DFT results

r2SCAN run on rhombohedral Y₄Al₃N₇ (yttrium aluminum nitride) (R3m) finished: orientationally averaged effective hole mass (harmonic average) = 0.476 m0, Hill shear modulus = 95.97 GPa, VRH-averaged elastic modulus E = 247.1 GPa, elastic constant C11 = 327.4 GPa, elastic constant C12 = 147.0 GPa
GAM run on tetragonal Ca₂ZnO₂ClBr (I4mm) finished: orientationally averaged effective hole mass (harmonic average) = 0.789 m0, Hill shear modulus = 20.80 GPa, VRH-averaged elastic modulus E = 52.01 GPa, elastic constant C11 = 124.3 GPa, elastic constant C12 = 68.78 GPa
TASK run on orthorhombic ordered TlI₀.₅Cl₀.₅ (Amm2) (remark: doubtful) finished: orientationally averaged effective hole mass (harmonic average) = 0.421 m0
PBEsol+D3(BJ) run on hexagonal ordered Ba₀.₈₇₅Sr₀.₁₂₅O (P6̄m2) finished: orientationally averaged effective hole mass (harmonic average) = 0.827 m0, frequency of the highest optical mode at Γ in the computed cell = 451.0 cm-1, excess enthalpy over a mechanical mixture of P63/mmc BaO and P63/mmc SrO = 11.56 meV atom⁻¹
PBEsol run on monoclinic NaTlSe₂S (Cm) finished: orientationally averaged effective hole mass (harmonic average) = 0.407 m0, Hill shear modulus = 9.09 GPa, VRH-averaged elastic modulus E = 24.04 GPa, Hill-averaged Poisson ratio = 0.322, longitudinal wave velocity of the polycrystalline aggregate = 2.570 km/s
HSE03 run on monoclinic Be₂SnGeP₂As₂ (C2) finished: orientationally averaged effective hole mass (harmonic average) = 0.211 m0, Hill shear modulus = 56.65 GPa, VRH-averaged elastic modulus E = 137.0 GPa, frequency of the highest optical mode at Γ in the computed cell = 578.2 cm-1, excess enthalpy over a mechanical mixture of I212121 BeSnPAs and I212121 BeGePAs = 10.88 meV atom⁻¹, Hill-averaged Poisson ratio = 0.209
TM run on NaBaAgPbSe4 (I-4) finished: orientationally averaged effective hole mass (harmonic average) = 1.282 m0
LDA run on rhombohedral KAuF₆ (potassium gold fluoride) (R3̄) finished: orientationally averaged effective hole mass (harmonic average) = 3.818 m0
WC run on Sr3In2O6 (I4/mmm) finished: orientationally averaged effective hole mass (harmonic average) = 0.875 m0
TASK run on trigonal ordered In₀.₅Ga₀.₅S (P3m1) finished: orientationally averaged effective hole mass (harmonic average) = 0.507 m0
vdW-DF2 run on triclinic Mg₃CdZn₂Se₆ (magnesium cadmium zinc selenide) (P1) finished: orientationally averaged effective hole mass (harmonic average) = 0.321 m0, excess enthalpy over a mechanical mixture of Cc Mg₂ZnSe₃ and Cc Cd₂ZnSe₃ = 1.410 meV atom⁻¹
PBEsol run on orthorhombic Na₂ZnSiS₂Se₂ (Fmm2) (remark: doubtful) finished: orientationally averaged effective hole mass (harmonic average) = 0.836 m0
GLLB-SC run on monoclinic BaSrHf₃S₈ (barium strontium hafnium sulfide) (Cm) (remark: doubtful) finished: orientationally averaged effective hole mass (harmonic average) = 1.890 m0
EV93 run on orthorhombic RbCsNa₂SeS (Imm2) finished: orientationally averaged effective hole mass (harmonic average) = 1.426 m0
PBEsol run on orthorhombic KHg₂InSe₄ (potassium mercury indium selenide) (I222) finished: orientationally averaged effective hole mass (harmonic average) = 1.197 m0, Hill shear modulus = 9.21 GPa, VRH-averaged elastic modulus E = 23.85 GPa, Hill-averaged Poisson ratio = 0.295, longitudinal wave velocity of the polycrystalline aggregate = 2.296 km/s
LDA run on monoclinic Au₂Sc₂SeS₃ (Cm) finished: orientationally averaged effective hole mass (harmonic average) = 0.843 m0
r2SCAN run on Sr2SnO3Se (Ama2) (remark: doubtful) finished: orientationally averaged effective hole mass (harmonic average) = 1.135 m0
PBEsol run on monoclinic NaSr₂LaS₄ (sodium strontium lanthanum sulfide) (P2/m) finished: orientationally averaged effective hole mass (harmonic average) = 0.819 m0, Hill shear modulus = 31.34 GPa, VRH-averaged elastic modulus E = 78.37 GPa, Hill-averaged Poisson ratio = 0.250, longitudinal wave velocity of the polycrystalline aggregate = 4.989 km/s
GLLB-SC run on trigonal In₂GaN₃ (indium gallium nitride) (P3̄m1) finished: orientationally averaged effective hole mass (harmonic average) = 0.676 m0
rVV10 run on trigonal ZrRuBr₆ (zirconium ruthenium bromide) (P31m) (remark: doubtful) finished: orientationally averaged effective hole mass (harmonic average) = 6.802 m0
PBEsol run on RbKBaSrI6 (R3) finished: orientationally averaged effective hole mass (harmonic average) = 0.937 m0, Hill shear modulus = 3.54 GPa, VRH-averaged elastic modulus E = 9.76 GPa, elastic constant C11 = 20.01 GPa, elastic constant C12 = 13.50 GPa, elastic constant C13 = 11.04 GPa
LDA+U run on rhombohedral Ca₂CuO₂I (R3̄m) finished: orientationally averaged effective hole mass (harmonic average) = 0.492 m0
mBJ run on cubic LaNiSb (lanthanum nickel antimonide) (F4̄3m) finished: orientationally averaged effective hole mass (harmonic average) = 0.273 m0
rVV10 run on triclinic BaSrPb₂Br₈ (barium strontium lead bromide) (P1̄) finished: orientationally averaged effective hole mass (harmonic average) = 1.067 m0, Hill shear modulus = 7.22 GPa, VRH-averaged elastic modulus E = 19.02 GPa, frequency of the highest optical mode at Γ in the computed cell = 153.4 cm-1, excess enthalpy over a mechanical mixture of C2/m SrPbBr₄ and C2/m BaPbBr₄ = 1.619 meV atom⁻¹, Hill-averaged Poisson ratio = 0.317
WC run on tetragonal ordered Rb₁.₅K₀.₅O (P4̄m2) finished: orientationally averaged effective hole mass (harmonic average) = 2.905 m0
r2SCAN run on orthorhombic Ca₄NAsTe (Cmcm) finished: orientationally averaged effective hole mass (harmonic average) = 0.337 m0
vdW-DF-cx run on monoclinic BiSbSe₂Te (P2₁/m) finished: orientationally averaged effective hole mass (harmonic average) = 0.134 m0
vdW-DF-cx run on tetragonal KRbRuO₂Cl₄ (I4̄m2) finished: orientationally averaged effective hole mass (harmonic average) = 2.791 m0
r2SCAN run on orthorhombic HfSnS₂Se₂ (Imm2) finished: orientationally averaged effective hole mass (harmonic average) = 0.321 m0
r2SCAN run on Ca2P2O7 (C2/m) finished: orientationally averaged effective hole mass (harmonic average) = 2.536 m0
r2SCAN run on rhombohedral Ba₄N₂HCl (R3̄m) finished: orientationally averaged effective hole mass (harmonic average) = 1.586 m0
PBEsol run on rhombohedral RbBa₂O₆At (R3̄) finished: orientationally averaged effective hole mass (harmonic average) = 1.888 m0, Hill shear modulus = 14.52 GPa, VRH-averaged elastic modulus E = 39.73 GPa, elastic constant C11 = 93.38 GPa, elastic constant C12 = 42.86 GPa